Compound, Symmetry, Case, Method, Result
KAgC2, P4/mmm, -, HSE06+BSE, exciton binding energy (lowest direct state) 0.932 eV; BSE refractive index at 589 nm 2.171
CsRb2MgCl5, Immm, -, HSE06+BSE, exciton binding energy (lowest direct state) 0.905 eV; BSE refractive index at 589 nm 1.741
tetragonal SrC2, I4/mmm, -, HSE06+BSE, exciton binding energy (lowest direct state) 0.752 eV; BSE refractive index at 589 nm 1.998
CaHe2TiF6, Fm-3m, on the lattice of CaHe2ZrF6, HSE06+BSE, exciton binding energy (lowest direct state) 3.844 eV; lowest dipole-allowed exciton energy 4.233 eV; BSE refractive index at 589 nm 1.556